DFT-LDA predicts that RuNi2Al3 (P-3m1) has a N(E) within ~0.4 eV of EF of 0.513 states/eV per atom.

HSE06 hybrid DFT predicts that the Pd5Zn2Si(100) surface (Pbam) (t_film = 10.7 Å) (remark: doubtful: it includes the strain energy of another functional's geometry) has a specific surface energy of 1.3 J m-2.

HLE17 gives the Bi_Sb defect (next to 3 S and 3 Te) in Sb2S2Te (R3m) (1 out of 14) (remark: doubtful: the cells may differ in a second way, such as a distortion that only some of them made, so their differences needn't come from the stated change) a calculated maximum gap around the Fermi energy of 1.162 eV and a calculated gap between the highest occupied and lowest unoccupied levels of 1.162 eV.

r2SCAN meta-GGA gives the SrLaIr2Ga2(11-20) surface (P-3m1) (t_film = 6.4 Å) a nearest-neighbor distance averaged over all atoms of 2.647 Å, a film thickness t from the outermost nuclear positions of 4.202 Å and a smallest interatomic separation of 2.389 Å.

r2SCAN meta-GGA gives HfZr3Ti2N4 (Cm) a crystal density of 7.496 g/cm^3, a nearest-neighbor distance averaged over all atoms of 2.116 Å, a unit cell dimension a of 10.14 Å, a b-axis lattice constant of 4.664 Å, a unit-cell edge length c of 6.202 Å and a conventional unit-cell parameter β of 114.2 deg.

DFT (PBEsol) gives the (100) surface of RbNaS (P4/nmm) (11.6 Å film) an ionisation energy of 3.7 eV.

HISS gives a nanosheet of VTaCSe2 (remark: doubtful) a WF of 5.0 eV.

SevenNet-l3i5 (machine-learned potential) gives Sr2Cu2OSeF2 (P4mm) a volume per atom of 16 Å3/atom.

r2SCAN meta-GGA predicts that the VCoGe(100) surface (Pnma) (t_film = 14.9 Å) has a WF of 4.0 eV.

r2SCAN meta-GGA predicts that the In_Zn defect in KZnSb (P-6m2) (1 out of 8) has a substitution energy E_sub of 0.8 eV.

DFT (PBEsol) gives the LaY4Al2(10-11) surface (R-3m) (t_film = 13.5 Å) a N(E) within ~0.2 eV of EF of 1.478 states/eV per atom.

r2SCAN+rVV10 predicts that Zr2CrWTa4C8 (P-1) (remark: doubtful: it includes the strain energy of another functional's geometry) has an E_f of -0.6 eV per atom.

Stillinger-Weber (force field) predicts that Zn6Te5S (P31m) has a transverse sound velocity vt of the polycrystalline aggregate of 2.138 km s⁻¹ and a Debye temperature ΘD from the average sound velocity of 238.7 K.

r2SCAN meta-GGA predicts that NiAgAl2 (P4/mmm) has a N(E) within ~0.4 eV of EF of 0.258 states/eV per atom.

HISS predicts that the (110) surface of Pt5Ag4 (I4/mmm) (12.0 Å film) has a N(E) within ~0.2 eV of EF of 0.461 states/eV per atom.

DFT (PBEsol) gives the Ta3W2C5(010) surface (Immm) (t_film = 4.4 Å) a calculated VBM–CBM gap of 0.0 eV.